Relaxed structures from a DFT study of Mg on Si's site at the C core of the 30° Shockley partial in SiC (F-43m)

They can include metastable forms and reference structures, such as a clean host or a free molecule. Learned potentials proposed many of the starting structures, and made any amorphous part.

The defect in the dipole's cell (C288MgSi287, charge -1, net moment 1 μB), relaxed in r2SCAN:
576
Lattice="16.4965 -15.1155 0.7512 15.6266 15.1155 -0.6638 0 0 12.3218" pbc="T T T"
C 9.609 7.233 -0.27
Si 20.341 5.344 -0.167
C 20.321 7.219 -0.173
Si 11.405 7.855 -0.187
Si 22.091 7.854 -0.23
C 11.424 9.75 -0.166
C 16.853 2.197 -0.054
Si 13.273 2.829 -0.092
Si 18.617 2.83 -0.079
C 13.225 4.713 -0.142
C 18.572 4.711 -0.124
Si 15.004 5.338 -0.121
C 14.986 7.222 -0.131
Si 16.766 7.847 -0.127
C 16.768 9.728 -0.102
Si 13.22 10.371 -0.105
Si 18.545 10.352 -0.123
C 18.561 12.222 -0.072
Si 11.676 0.309 0.028
C 13.268 12.262 -0.034
Si 15.07 12.898 -0.013
C 9.99 -0.353 0.08
Si 9.984 -2.249 0.206
Si 20.631 -2.187 0.18
C 22.519 -5.328 0.319
Si 8.253 -4.834 0.35
C 8.278 -3.021 0.317
C 24.321 -2.757 0.335
C 6.462 -5.401 0.449
Si 24.314 -4.679 0.389
Si 4.703 -2.263 0.515
C 4.723 -0.443 0.523
Si 26.15 -2.172 0.655
Si 3.098 0.293 0.763
C 31.682 -0.323 0.853
Si 29.932 0.317 0.903
C 3.267 2.195 0.938
C 7.481 -0.598 1
C 26.303 -0.285 0.958
Si 5.101 2.816 1.032
Si 26.525 2.893 1.138
C 5.101 4.729 1.062
C 26.547 4.764 1.169
Si 6.908 5.325 1.2
Si 8.71 7.879 1.244
C 8.782 2.167 1.323
C 24.753 2.347 1.258
C 10.529 4.711 1.331
Si 22.996 5.385 1.286
C 22.985 7.25 1.293
Si 10.563 2.819 1.385
Si 21.272 2.845 1.402
C 15.903 4.71 1.428
C 21.236 4.726 1.365
Si 12.315 5.338 1.382
Si 17.677 5.338 1.417
C 12.306 7.229 1.367
C 17.657 7.219 1.408
Si 19.433 7.848 1.379
Si 14.093 7.853 1.407
C 14.106 9.742 1.435
C 19.428 9.723 1.4
Si 15.893 10.369 1.45
C 23.087 -0.308 1.491
Si 8.998 0.298 1.529
C 14.18 2.197 1.472
C 19.515 2.204 1.466
Si 15.95 2.826 1.474
C 15.933 12.257 1.513
Si 17.727 12.89 1.502
C 12.522 -0.322 1.611
C 17.843 -0.317 1.583
Si 14.277 0.311 1.579
Si 19.599 0.32 1.551
Si 24.728 0.528 1.593
C 14.405 -12.902 1.697
Si 16.194 -12.275 1.681
C 16.235 -10.382 1.737
C 14.446 -5.347 1.749
Si 16.219 -4.719 1.737
C 16.171 -2.833 1.685
Si 12.603 -2.207 1.696
Si 17.94 -2.202 1.683
Si 18.026 -9.76 1.752
Si 12.693 -9.737 1.78
C 12.691 -7.856 1.794
C 18.034 -7.864 1.769
Si 14.466 -7.232 1.765
Si 19.822 -7.237 1.805
C 19.81 -5.343 1.783
Si 10.884 -4.732 1.806
Si 21.597 -4.71 1.831
C 10.848 -2.848 1.764
C 21.555 -2.82 1.765
Si 7.332 -2.325 1.788
Si 23.333 -2.157 1.786
C 23.418 -7.875 1.922
Si 9.136 -7.25 1.892
C 9.124 -5.384 1.899
C 25.221 -5.324 1.966
Si 5.57 -4.761 2.008
C 5.571 -2.89 2.036
Si 27.027 -4.723 2.114
C 27.066 -2.831 2.19
Mg 5.824 0.275 2.225
Si 28.886 -2.214 2.266
C 2.198 -0.334 2.29
Si 0.456 0.311 2.333
C 29.029 -0.321 2.42
Si 27.299 0.324 2.507
C 27.38 2.225 2.647
C 6.031 2.335 2.576
Si 25.663 5.384 2.73
Si 7.803 2.791 2.794
Si 23.892 2.946 2.826
C 7.843 4.71 2.776
C 23.878 4.797 2.814
Si 9.615 5.343 2.845
C 9.618 7.248 2.811
Si 22.095 7.866 2.849
C 22.164 2.224 2.942
C 13.22 4.708 2.94
Si 20.343 5.348 2.913
C 14.987 7.222 2.95
C 20.324 7.226 2.908
Si 11.408 7.864 2.894
C 11.424 9.759 2.916
Si 22.223 0.333 3.042
C 11.479 2.189 2.966
C 16.856 2.198 3.025
Si 13.262 2.821 2.991
Si 18.618 2.831 3
C 18.574 4.714 2.956
Si 15.001 5.336 2.96
Si 16.768 7.85 2.954
C 16.774 9.734 2.979
Si 13.219 10.376 2.977
Si 18.555 10.365 2.96
C 18.587 12.243 3.015
C 15.189 -0.32 3.124
C 20.485 -0.309 3.119
Si 11.568 0.307 3.119
Si 16.943 0.312 3.108
C 13.26 12.266 3.05
Si 15.06 12.899 3.069
C 17.066 -12.906 3.21
Si 18.874 -12.286 3.231
C 13.508 -2.839 3.236
C 18.853 -2.83 3.249
Si 15.268 -2.205 3.211
C 9.761 -0.335 3.188
Si 13.533 -12.266 3.256
C 13.569 -10.376 3.304
C 18.912 -10.385 3.292
Si 15.351 -9.751 3.284
C 15.356 -7.861 3.302
Si 11.803 -7.235 3.345
Si 17.139 -7.236 3.304
C 11.785 -5.356 3.331
C 17.121 -5.346 3.287
Si 13.551 -4.722 3.288
Si 18.902 -4.718 3.305
Si 9.927 -2.212 3.29
Si 20.628 -2.193 3.265
Si 20.71 -9.76 3.351
C 10.034 -7.868 3.405
C 20.723 -7.857 3.361
Si 22.518 -7.234 3.435
C 22.522 -5.323 3.4
Si 8.21 -4.731 3.438
C 8.165 -2.808 3.419
C 24.331 -2.746 3.412
C 6.454 -5.38 3.529
Si 24.318 -4.673 3.468
Si 4.743 -2.215 3.655
Si 26.18 -2.183 3.733
C 4.813 -0.4 3.908
C 31.654 -0.321 3.937
Si 3.135 0.294 3.856
C 26.419 -0.316 4.049
Si 29.91 0.318 3.991
Si 24.774 0.527 3.958
C 3.263 2.206 4.011
Si 5.092 2.841 4.07
Si 26.54 2.901 4.223
C 5.099 4.745 4.164
C 26.553 4.769 4.249
C 24.782 2.341 4.343
Si 6.908 5.333 4.272
Si 8.71 7.882 4.323
C 8.753 2.143 4.423
C 10.522 4.701 4.414
C 21.235 4.727 4.445
Si 22.994 5.389 4.372
C 12.304 7.226 4.447
C 22.984 7.253 4.371
C 14.181 2.195 4.549
C 19.512 2.205 4.546
Si 10.545 2.803 4.474
Si 21.268 2.846 4.485
C 15.904 4.71 4.508
Si 12.311 5.333 4.464
Si 17.678 5.338 4.497
C 17.657 7.219 4.489
Si 19.432 7.847 4.46
Si 14.092 7.851 4.487
C 14.106 9.741 4.514
C 19.428 9.722 4.484
Si 15.893 10.37 4.529
C 23.196 -0.272 4.597
Si 14.276 0.31 4.637
Si 19.588 0.32 4.64
Si 15.951 2.825 4.552
C 15.929 12.258 4.59
Si 17.717 12.903 4.575
C 12.523 -0.326 4.653
C 17.836 -0.317 4.666
C 14.396 -12.901 4.778
Si 16.186 -12.272 4.759
C 16.232 -10.379 4.816
Si 18.023 -9.754 4.831
C 18.034 -7.86 4.849
Si 14.468 -7.231 4.846
C 14.446 -5.346 4.83
Si 16.22 -4.72 4.818
C 10.848 -2.855 4.815
C 16.17 -2.834 4.767
C 21.573 -2.806 4.845
Si 12.601 -2.211 4.76
Si 17.938 -2.202 4.765
Si 8.904 0.274 4.809
Si 12.697 -9.735 4.861
C 12.694 -7.855 4.876
Si 9.135 -7.25 4.95
Si 19.823 -7.232 4.887
C 9.124 -5.383 4.939
C 19.814 -5.337 4.864
Si 10.885 -4.735 4.87
Si 21.604 -4.701 4.912
Si 23.363 -2.139 4.874
C 23.418 -7.87 5.004
C 25.22 -5.322 5.047
Si 5.574 -4.773 5.099
Si 7.321 -2.292 5.086
Si 27.025 -4.723 5.2
C 5.577 -2.92 5.153
C 27.061 -2.83 5.285
Si 28.878 -2.208 5.355
C 2.158 -0.319 5.359
Si 0.433 0.318 5.405
Si 5.671 0.277 5.395
C 29.005 -0.314 5.524
Si 27.251 0.337 5.607
C 5.949 2.179 5.633
C 7.32 -0.486 5.679
C 27.379 2.23 5.734
Si 25.659 5.385 5.808
Si 7.786 2.759 5.877
Si 23.897 2.904 5.894
C 7.807 4.678 5.855
C 23.883 4.775 5.888
Si 9.602 5.324 5.924
C 9.608 7.234 5.891
Si 22.094 7.854 5.93
C 11.5 2.189 6.044
C 22.161 2.225 6.017
C 13.225 4.712 6.02
C 18.573 4.712 6.037
Si 15.004 5.338 6.04
Si 20.341 5.345 5.994
C 14.988 7.224 6.03
C 20.323 7.221 5.988
Si 11.404 7.855 5.974
Si 16.768 7.851 6.034
C 11.423 9.75 5.995
Si 18.55 10.364 6.038
Si 22.257 0.344 6.104
C 16.853 2.197 6.106
Si 13.27 2.826 6.069
Si 18.617 2.83 6.081
C 16.772 9.735 6.059
Si 13.219 10.372 6.056
C 18.567 12.246 6.093
C 13.265 12.262 6.129
Si 15.065 12.9 6.149
C 15.172 -0.319 6.204
C 20.502 -0.303 6.182
Si 11.66 0.303 6.189
Si 16.933 0.312 6.189
C 17.058 -12.9 6.288
Si 13.531 -12.267 6.34
Si 18.865 -12.275 6.299
C 13.498 -2.836 6.314
C 18.856 -2.828 6.327
Si 15.262 -2.204 6.291
Si 20.631 -2.186 6.341
C 9.967 -0.361 6.253
C 13.57 -10.376 6.386
C 18.907 -10.379 6.372
Si 15.351 -9.751 6.366
Si 20.703 -9.752 6.433
C 15.357 -7.861 6.383
C 20.719 -7.854 6.447
Si 11.799 -7.232 6.424
Si 17.139 -7.235 6.386
C 11.777 -5.352 6.41
C 17.122 -5.346 6.368
Si 13.546 -4.72 6.367
Si 18.903 -4.716 6.386
Si 9.982 -2.25 6.37
C 10.026 -7.857 6.482
Si 22.515 -7.234 6.516
C 22.519 -5.325 6.483
Si 8.251 -4.817 6.513
C 8.272 -2.997 6.497
C 24.321 -2.756 6.497
C 6.466 -5.402 6.609
Si 24.315 -4.677 6.551
Si 4.706 -2.23 6.709
Si 26.15 -2.172 6.816
C 4.728 -0.338 6.872
Si 3.04 0.315 6.926
C 31.666 -0.321 7.023
C 26.303 -0.284 7.118
Si 29.922 0.318 7.068
C 3.234 2.211 7.093
Si 5.058 2.82 7.154
C 5.097 4.719 7.235
Si 26.525 2.893 7.299
C 26.547 4.764 7.328
C 7.367 -0.506 7.418
C 24.753 2.346 7.418
Si 6.902 5.321 7.357
Si 22.997 5.382 7.445
Si 8.707 7.875 7.404
C 8.786 2.146 7.48
Si 10.563 2.81 7.545
C 10.525 4.704 7.491
C 21.237 4.724 7.525
Si 12.313 5.335 7.543
C 12.304 7.226 7.528
C 22.987 7.245 7.451
Si 19.434 7.848 7.539
C 14.182 2.196 7.632
C 19.515 2.204 7.626
Si 15.951 2.826 7.634
Si 21.272 2.844 7.562
C 15.904 4.71 7.588
Si 17.678 5.339 7.578
C 17.658 7.221 7.569
Si 14.093 7.852 7.568
C 14.105 9.742 7.595
C 19.432 9.726 7.559
Si 15.893 10.37 7.611
C 17.843 -0.317 7.742
C 23.086 -0.309 7.653
Si 8.999 0.268 7.713
Si 14.279 0.31 7.736
Si 19.599 0.32 7.711
C 15.932 12.259 7.675
Si 17.721 12.895 7.663
Si 16.187 -12.272 7.842
C 16.171 -2.833 7.844
Si 17.94 -2.202 7.843
C 12.527 -0.325 7.765
Si 24.727 0.528 7.754
C 14.4 -12.901 7.86
C 16.231 -10.38 7.9
Si 18.02 -9.756 7.914
Si 12.693 -9.738 7.94
C 18.032 -7.862 7.933
Si 14.466 -7.232 7.925
C 14.446 -5.347 7.908
C 19.809 -5.341 7.947
Si 16.219 -4.719 7.898
C 10.857 -2.857 7.92
C 21.555 -2.819 7.926
Si 12.608 -2.21 7.854
Si 23.333 -2.157 7.948
C 12.692 -7.857 7.954
Si 9.138 -7.255 8.047
Si 19.819 -7.233 7.971
Si 10.888 -4.738 7.963
Si 21.597 -4.709 7.993
Si 7.357 -2.311 7.98
C 23.415 -7.881 8.085
C 9.13 -5.39 8.051
C 25.219 -5.327 8.127
Si 5.579 -4.77 8.163
C 5.592 -2.904 8.191
Si 27.025 -4.725 8.275
Si 5.795 0.27 8.29
C 27.064 -2.832 8.352
Si 28.882 -2.215 8.428
C 2.182 -0.328 8.459
Si 0.44 0.314 8.502
C 29.024 -0.321 8.585
Si 27.295 0.324 8.67
C 5.992 2.153 8.685
C 27.378 2.225 8.81
Si 7.816 2.744 8.945
C 7.814 4.667 8.932
Si 25.663 5.382 8.89
Si 23.892 2.945 8.987
C 23.878 4.796 8.975
Si 9.605 5.321 9.004
C 9.608 7.231 8.971
Si 22.097 7.857 9.006
C 11.486 2.185 9.126
C 22.164 2.223 9.103
C 13.22 4.708 9.1
C 18.575 4.713 9.117
Si 15.002 5.336 9.121
Si 20.343 5.346 9.073
C 14.988 7.223 9.11
C 20.325 7.223 9.067
Si 11.403 7.856 9.054
Si 16.77 7.851 9.114
C 16.778 9.738 9.139
C 11.42 9.752 9.076
Si 13.216 10.372 9.138
Si 18.561 10.365 9.118
Si 22.222 0.332 9.203
C 16.856 2.198 9.185
Si 13.266 2.82 9.151
Si 18.619 2.831 9.161
C 13.258 12.264 9.211
C 18.602 12.254 9.17
Si 15.058 12.898 9.231
C 9.809 -0.349 9.344
C 15.192 -0.32 9.283
C 20.484 -0.309 9.28
Si 11.591 0.302 9.278
Si 16.944 0.313 9.268
C 17.059 -12.904 9.373
Si 13.531 -12.265 9.419
Si 18.861 -12.28 9.391
Si 15.349 -9.75 9.448
C 17.119 -5.345 9.449
Si 13.552 -4.723 9.448
C 13.511 -2.84 9.396
C 18.851 -2.829 9.41
Si 15.27 -2.205 9.372
Si 20.627 -2.193 9.426
C 13.568 -10.375 9.467
C 18.906 -10.385 9.457
Si 20.705 -9.767 9.515
C 15.354 -7.86 9.464
C 20.721 -7.864 9.525
Si 11.803 -7.237 9.505
Si 17.137 -7.235 9.467
C 11.787 -5.359 9.492
Si 18.9 -4.716 9.468
Si 9.948 -2.227 9.451
C 10.035 -7.872 9.563
Si 22.516 -7.238 9.597
C 22.52 -5.327 9.562
Si 8.223 -4.754 9.592
Si 24.317 -4.676 9.63
C 8.193 -2.848 9.573
C 24.329 -2.748 9.573
C 6.461 -5.392 9.683
Si 4.773 -2.247 9.778
Si 26.178 -2.185 9.895
C 4.958 -0.356 9.867
Si 3.157 0.293 9.984
C 31.65 -0.323 10.103
Si 24.773 0.527 10.12
C 26.417 -0.317 10.212
Si 29.906 0.318 10.156
C 3.268 2.192 10.165
Si 5.084 2.796 10.237
C 5.108 4.704 10.307
Si 26.539 2.901 10.385
C 26.552 4.769 10.411
Si 6.907 5.316 10.435
C 24.782 2.341 10.505
Si 22.994 5.387 10.533
C 22.984 7.25 10.533
Si 8.707 7.874 10.484
C 8.759 2.128 10.574
Si 10.553 2.798 10.631
Si 21.268 2.845 10.646
C 10.52 4.696 10.574
C 21.234 4.726 10.606
Si 12.31 5.331 10.624
C 12.303 7.223 10.607
C 17.657 7.218 10.649
Si 19.432 7.843 10.619
Si 14.092 7.85 10.648
C 19.428 9.717 10.642
C 14.184 2.196 10.71
C 19.512 2.205 10.707
Si 15.953 2.826 10.713
C 15.905 4.71 10.668
Si 17.678 5.337 10.657
C 14.105 9.74 10.674
Si 15.894 10.368 10.689
C 15.934 12.256 10.748
Si 17.726 12.893 10.735
C 12.538 -0.326 10.816
C 17.835 -0.317 10.828
C 23.195 -0.272 10.758
Si 14.286 0.31 10.8
Si 19.587 0.321 10.802
C 14.396 -12.901 10.941
Si 16.187 -12.272 10.925
C 16.169 -2.833 10.929
Si 12.609 -2.211 10.923
Si 17.937 -2.201 10.927
Si 8.952 0.256 10.93
C 16.23 -10.38 10.98
Si 18.021 -9.757 10.997
Si 12.696 -9.734 11.023
C 12.692 -7.854 11.038
C 18.033 -7.862 11.012
Si 14.466 -7.23 11.009
Si 19.821 -7.234 11.048
C 14.445 -5.346 10.993
C 19.813 -5.338 11.024
Si 10.888 -4.74 11.033
Si 16.218 -4.719 10.981
C 10.858 -2.859 10.979
C 21.572 -2.807 11.006
Si 23.362 -2.139 11.035
Si 9.138 -7.258 11.111
C 9.13 -5.397 11.099
Si 21.603 -4.703 11.073
C 23.416 -7.884 11.163
C 25.218 -5.328 11.208
Si 5.577 -4.788 11.249
Si 7.346 -2.34 11.2
C 5.589 -2.938 11.286
Si 27.023 -4.726 11.361
C 27.06 -2.833 11.445
Si 28.878 -2.209 11.516
C 2.197 -0.328 11.495
Si 5.742 0.251 11.521
Si 0.455 0.314 11.557
C 7.394 -0.537 11.733
C 29.004 -0.315 11.686
Si 27.251 0.336 11.769
C 5.973 2.154 11.791
C 27.379 2.23 11.895
Si 7.798 2.755 12.037
C 7.81 4.674 12.014
Si 25.658 5.386 11.972
Si 23.897 2.905 12.056
C 23.882 4.775 12.051
Si 9.604 5.324 12.086
C 11.503 2.193 12.206
C 22.16 2.225 12.178
C 20.501 -0.303 12.344
Si 22.256 0.344 12.265
C 17.071 -12.906 12.448
C 15.173 -0.318 12.369
Si 16.934 0.312 12.352
Si 13.531 -12.267 12.502
Si 18.881 -12.29 12.473
C 13.569 -10.376 12.548
C 18.913 -10.391 12.532
Si 15.35 -9.751 12.529
C 15.356 -7.861 12.545
Si 17.138 -7.236 12.547
C 17.122 -5.346 12.529
Si 13.545 -4.719 12.531
Si 18.902 -4.717 12.547
C 13.498 -2.834 12.48
C 18.855 -2.828 12.488
Si 15.262 -2.204 12.454
Si 20.709 -9.767 12.59
C 10.025 -7.857 12.647
C 20.722 -7.863 12.598
Si 11.798 -7.231 12.588
C 11.776 -5.351 12.575
Si 22.516 -7.239 12.676
